Calculated properties

Ag_4 cluster on α-cristobalite SiO2(101) (2.4 OSiMe3/nm², 2.4 OH/nm²), lowest in energy among the flat-lying isomers; r2SCAN+rVV10 (remark: may include a change of the surface itself; an atom lies within the surface; the flat form isn't level); shortest intracluster Ag–Ag distance 2.61 Å; distance to the nearest surface H atom 2.31 Å; net Bader charge of the cluster 0.16 e; sum of the Hirshfeld spin moments of the cluster atoms 0.0 Bohr magnetons; E_adh (vs. isolated cluster at its as-adsorbed geometry, positive if bound) 1.82 eV
Ag_4/β-Si3N4(10-10), NH2 density 4.5 nm⁻², NH density 4.5 nm⁻², most stable three-dimensional or standing geometry; r2SCAN+rVV10; shortest intracluster Ag–Ag distance 2.55 Å; distance to the nearest surface N atom 2.31 Å; net Bader charge of the cluster -0.14 e; sum of the Hirshfeld spin moments of the cluster atoms 0.0 Bohr magnetons; E_adh (vs. isolated cluster at its as-adsorbed geometry, positive if bound) 3.07 eV